First-principles data

Q: What does r2SCAN ΔSCF on r2SCAN+rVV10 geometries give for a surface Ni atom (bonded to 4 Si, and to C and Zn of the adsorbate; 0.3 Å above the adsorbate-free surface's top heavy atom) beside intact adsorbed ZnMe2 on clean NiSi(010) slab (Miller indices referred to the Pnma cell with b shortest) (coverage 0.89 per nm²) (remark: its lab check passed, but had no case like this; the thin slab distorts; the surface is metastable, as it has a lower form; at best metastable, as a reacted form is lower)?
A: The core-level Ni 2p3/2 binding-energy shift (relative to the substrate's own line) is -0.87 eV, the initial-state part of the Ni 2p3/2 shift (relative to the substrate's own line) is -0.77 eV and the final-state (screening) part of the Ni 2p3/2 shift (relative to the substrate's own line) is -0.10 eV.